Computed values

Compound; Symmetry; Case; Method; Result
cubic BN; F-43m, cubic; vacancy-C pair (Vac_B–C_B), net charge 0, S = 1 spin state, roughly Cs-symmetric; PBEsol on HSE06 geometries; "net spin on all the B atoms 0.04 electrons; net spin on all the C atoms 0.00 electrons; net spin on all the N atoms 1.96 electrons"
wurtzite GaN; P63mc, hexagonal; Ga-B pair (Ga_i–B_Ga), 0 charge state, S = 1/2, symmetry close to Cs; r2SCAN on HSE06 geometries; "net spin on all the B atoms 0.20 electrons; net spin on all the Ga atoms 0.27 electrons; net spin on all the N atoms 0.53 electrons"
α-quartz SiO2; -; Li-B pair (Li_i–B_Si), charge state +1, total spin 1/2, approximate point group C1; DFT-HSE06; "net spin on all the B atoms 0.00 electrons; net spin on all the Li atoms 0.00 electrons; net spin on all the O atoms 1.01 electrons; net spin on all the Si atoms -0.01 electrons"
4H-SiC; P63mc, hexagonal; P-B pair (P_C–B_C), kk configuration on the C sublattice in 4H, +1 charge state, total spin 1/2, near-C1 symmetry; r2SCAN on HSE06 geometries; "net spin on all the B atoms 0.30 electrons; net spin on all the C atoms 0.42 electrons; net spin on all the P atoms 0.08 electrons; net spin on all the Si atoms 0.19 electrons"
sinoite (Si2N2O); -; N-B pair (N_O–B_Si), spin-1 center in the 0 charge state, symmetry close to C1; DD-PBE0 on HSE06 geometries; "net spin on all the B atoms -0.03 electrons; net spin on all the N atoms 1.99 electrons; net spin on all the O atoms 0.02 electrons; net spin on all the Si atoms 0.02 electrons"
β-Si3N4; -; Ge-B pair (Ge_Si–B_Si), 0 charge state, S = 1/2, symmetry close to Cs; DFT-HSE06; "net spin on all the B atoms -0.01 electrons; net spin on all the Ge atoms -0.01 electrons; net spin on all the N atoms 1.02 electrons; net spin on all the Si atoms 0.00 electrons"